First-principles data

Boltzmann equation in PET-MAD, on a structure that the potential relaxed and DFT didn't gives monoclinic CaAl2ThO6 (space group P2_1/m) (temperature: 300) a κC/(κP + κC) at 300 K (phonon BTE, ML potential) of 16 %, a MLIP-BTE ratio of four-phonon to total scattering for heat-conducting modes at T = 300 K of 6 % and a MLIP-BTE mean free path Λ50 at 50% thermal conductivity accumulation at 300 K of 3.3 nm.

Boltzmann equation in PET-MAD, on a structure that the potential relaxed and DFT didn't gives cubic LiGaRh4O8 (space group F-43m) (temperature: 300) a κC/(κP + κC) at 300 K (phonon BTE, ML potential) of 1 %, a MLIP-BTE ratio of four-phonon to total scattering for heat-conducting modes at T = 300 K of 3 % and a MLIP-BTE mean free path Λ50 at 50% thermal conductivity accumulation at 300 K of 180.3 nm.

Boltzmann equation in PET-MAD, on a structure that the potential relaxed and DFT didn't gives trigonal LiHgRhF6 (space group P-31c) (temperature: 300) a κC/(κP + κC) at 300 K (phonon BTE, ML potential) of 16 %, a MLIP-BTE ratio of four-phonon to total scattering for heat-conducting modes at T = 300 K of 12 % and a MLIP-BTE mean free path Λ50 at 50% thermal conductivity accumulation at 300 K of 19.3 nm.

Boltzmann equation in PET-MAD, on a structure that the potential relaxed and DFT didn't gives Rb2S (space group Fm-3m) (temperature: 300) a κC/(κP + κC) at 300 K (phonon BTE, ML potential) of 3 %, a MLIP-BTE ratio of four-phonon to total scattering for heat-conducting modes at T = 300 K of 18 % and a MLIP-BTE mean free path Λ50 at 50% thermal conductivity accumulation at 300 K of 31.6 nm.

Boltzmann equation in PET-MAD, on a structure that the potential relaxed and DFT didn't predicts that monoclinic Tl2Cu2Sn3Se8 (space group C2/m) (temperature: 300) has a κC/(κP + κC) at 300 K (phonon BTE, ML potential) of 20 %, a MLIP-BTE ratio of four-phonon to total scattering for heat-conducting modes at T = 300 K of 12 % and a MLIP-BTE mean free path Λ50 at 50% thermal conductivity accumulation at 300 K of 7.4 nm.

Boltzmann equation in PET-MAD, on a structure that the potential relaxed and DFT didn't predicts that tetragonal PbB2S4 (space group I422) (temperature: 300) has a κC/(κP + κC) at 300 K (phonon BTE, ML potential) of 6 %, a MLIP-BTE ratio of four-phonon to total scattering for heat-conducting modes at T = 300 K of 12 % and a MLIP-BTE mean free path Λ50 at 50% thermal conductivity accumulation at 300 K of 12.6 nm.

Boltzmann equation in PET-MAD, on a structure that the potential relaxed and DFT didn't gives monoclinic potassium lanthanum fluoride (space group P2_1/m) (temperature: 300) a κC/(κP + κC) at 300 K (phonon BTE, ML potential) of 17 %, a MLIP-BTE ratio of four-phonon to total scattering for heat-conducting modes at T = 300 K of 9 % and a MLIP-BTE mean free path Λ50 at 50% thermal conductivity accumulation at 300 K of 8.2 nm.

Boltzmann equation in PET-OMAD, on a structure that the potential relaxed and DFT didn't predicts that BeAuScS3 (space group P63mc) (temperature: 300) has a κC/(κP + κC) at 300 K (phonon BTE, ML potential) of 1 %, a MLIP-BTE ratio of four-phonon to total scattering for heat-conducting modes at T = 300 K of 10 % and a MLIP-BTE mean free path Λ50 at 50% thermal conductivity accumulation at 300 K of 26.7 nm.

Boltzmann equation in PET-MAD, on a structure that the potential relaxed and DFT didn't gives GeSi (space group P-3m1) (temperature: 300) a κC/(κP + κC) at 300 K (phonon BTE, ML potential) of 1 %, a MLIP-BTE ratio of four-phonon to total scattering for heat-conducting modes at T = 300 K of 7 % and a MLIP-BTE mean free path Λ50 at 50% thermal conductivity accumulation at 300 K of 118.8 nm.

Boltzmann equation in PET-MAD, on a structure that the potential relaxed and DFT didn't gives monoclinic CaRh2O4 (space group P2/m) (temperature: 300, grain: 20) a κC/(κP + κC) at 300 K (phonon BTE, ML potential) of 1 %, a MLIP-BTE ratio of four-phonon to total scattering for heat-conducting modes at T = 300 K of 5 %, a MLIP-BTE mean free path Λ50 at 50% thermal conductivity accumulation at 300 K of 45.2 nm and a direction-averaged κL for 20 nm grains at 300 K from the phonon BTE with an MLIP of 8.87 W m⁻¹ K⁻¹.

Boltzmann equation in PET-MAD, on a structure that the potential relaxed and DFT didn't predicts that orthorhombic K2InSb2 (space group Pnma) (temperature: 300) has a κC/(κP + κC) at 300 K (phonon BTE, ML potential) of 32 %, a MLIP-BTE ratio of four-phonon to total scattering for heat-conducting modes at T = 300 K of 15 %, a MLIP-BTE mean free path Λ50 at 50% thermal conductivity accumulation at 300 K of 9.4 nm, a phonon thermal conductivity along a at 300 K from the BTE with MLIP force constants of 0.34 W m⁻¹ K⁻¹, a lattice thermal conductivity κb at 300 K from BTE calculations with an ML potential of 0.30 W m⁻¹ K⁻¹ and a MLIP-based BTE lattice thermal conductivity along c at 300 K of 0.26 W m⁻¹ K⁻¹.

Boltzmann equation in PET-MAD, on a structure that the potential relaxed and DFT didn't gives orthorhombic Cs3AgGe4 (space group Pmmn) (temperature: 300) a κC/(κP + κC) at 300 K (phonon BTE, ML potential) of 32 %, a MLIP-BTE ratio of four-phonon to total scattering for heat-conducting modes at T = 300 K of 20 % and a MLIP-BTE mean free path Λ50 at 50% thermal conductivity accumulation at 300 K of 3.4 nm.

Boltzmann equation in PET-MAD, on a structure that the potential relaxed and DFT didn't predicts that Zn4PtO5 (space group P42/mmc) (temperature: 300) has a κC/(κP + κC) at 300 K (phonon BTE, ML potential) of 1 %, a MLIP-BTE ratio of four-phonon to total scattering for heat-conducting modes at T = 300 K of 11 % and a MLIP-BTE mean free path Λ50 at 50% thermal conductivity accumulation at 300 K of 59.1 nm.

Boltzmann equation in PET-MAD, on a structure that the potential relaxed and DFT didn't predicts that SrGa2GeO6 (space group Cmcm) (temperature: 300) has a κC/(κP + κC) at 300 K (phonon BTE, ML potential) of 4 %, a MLIP-BTE ratio of four-phonon to total scattering for heat-conducting modes at T = 300 K of 3 % and a MLIP-BTE mean free path Λ50 at 50% thermal conductivity accumulation at 300 K of 31.0 nm.

Boltzmann equation in PET-MAD, on a structure that the potential relaxed and DFT didn't predicts that rhombohedral Cu2AlRhO4 (space group R-3m) (temperature: 300) has a κC/(κP + κC) at 300 K (phonon BTE, ML potential) of 1 %, a MLIP-BTE ratio of four-phonon to total scattering for heat-conducting modes at T = 300 K of 12 % and a MLIP-BTE mean free path Λ50 at 50% thermal conductivity accumulation at 300 K of 65.5 nm.

Boltzmann equation in PET-MAD, on a structure that the potential relaxed and DFT didn't gives PdTeO3 (space group Pnma) (temperature: 300) a κC/(κP + κC) at 300 K (phonon BTE, ML potential) of 8 %, a MLIP-BTE ratio of four-phonon to total scattering for heat-conducting modes at T = 300 K of 7 % and a MLIP-BTE mean free path Λ50 at 50% thermal conductivity accumulation at 300 K of 19.6 nm.